DFT results

Formula  Symmetry  Case  observed  Method  Result
TiO (titanium monoxide)  I4/mmm  -  TiO (NaCl structure, Fm-3m): density = 4.93 g/cm³ (about 16% of lattice sites vacant)  r²SCAN+U  crystal density 5.00 g/cm3; energy relative to the most stable decomposition products 118 meV/atom
Li2NiSi  P42/mmc  -  -  DFT-r2SCAN  magnetization M 0.00 μB/atom
Fe4O5  Cmcm  -  -  harmonic phonons (r²SCAN+U, with PBEsol+U's Born charges)  lowest optical phonon frequency at Γ from r2SCAN+U (negative if imaginary) 56 cm^-1; max. phonon frequency at q = 0 (r2SCAN+U, without NAC) 621 cm^-1; min ω_ph(q) over cell-doubling q (r2SCAN+U, < 0 if imaginary) 36 cm^-1; lowest phonon frequency ω_min in r2SCAN+U (negative if imaginary, otherwise set to 0) 0 cm^-1; phonon ω_max (r2SCAN+U) 625 cm^-1; r²SCAN+U mean phonon frequency ⟨ω⟩ 321 cm^-1
TaAl3Ga2SrO11  P6_3mc  -  -  DFT-r2SCAN  magnetization M 0.00 μB/atom
Ge7As7P24  P-1  gap: HSE06, wavelength: 589, thickness: 500  -  r²SCAN+rVV10 with independent particles and HSE06's gap, at long wavelengths  n(0) (IPA) 3.46; IPA birefringence Δn(0) in the static limit 0.397
2H delafossite AlAuO2  -  -  -  DFT-HSE06  computed band gap 1.79 eV
MoW2Ti2ScC6  R3m  -  -  DFT-r2SCAN  crystal density 8.97 g/cm3; energy relative to the most stable decomposition products 21 meV/atom; cohesive energy E_c 7.27 eV per atom; N(E_F) 0.22 per eV per atom
AlYTeO6  P312  -  -  DFT-HSE06  computed minimum direct energy gap 5.96 eV; computed electronic band gap E_g with SOC included 5.67 eV; crystal density 5.31 g/cm3; energy relative to the most stable decomposition products -22 meV/atom
BiGa2Sb2  P3m1  NM calculation  -  DFT-r2SCAN  formation enthalpy -0.14 eV per atom
Ag7Mn  Fm-3m  double counting: fixed, bands: r2scan, kelvin: 600  -  r²SCAN+DMFT at 600 K with a fixed double counting  relative change in resistivity for a tenfold reduction in the assumed scattering rate 33 %; DMFT power factor in the paramagnetic state at 600 K 29.2 μW/(cm K²); electronic contribution to the thermal conductivity of the paramagnetic phase at 600 K (DMFT) 42.9 W m⁻¹ K⁻¹
WBe3N4  Pmn2_1  (010) slab  -  DFT-r2SCAN  E_vac − E_VBM 6.26 eV
tetragonal AuCsCl3 perovskite  -  -  -  DFT-HSE06  computed minimum direct energy gap 1.02 eV
wurtzite indium(III) antimonide  -  -  InSb (zincblende, F-43m): formation enthalpy = -30.5 kJ/mol (300 K)  DFT-HSE06  formation enthalpy -0.22 eV per atom
MnMg3O4  Cmmm  -  -  r²SCAN+U  magnetization M 0.00 μB/atom
AuMg2Ag3Ge2Te8  P-4  -  -  r²SCAN+rVV10  rigidity modulus 14 GPa; Young's modulus (Y) 38 GPa
Cd2SrAs2  P-3m1  -  -  r²SCAN+rVV10  magnetization M 0.00 μB/atom